Simulation summary

cubic scandium dodecaboride, (110) face; r²SCAN; work function: 4.0 eV
Co2 Mn1 Sc1 Si2 in P21/m, (101) face; r²SCAN; work function: 3.7 eV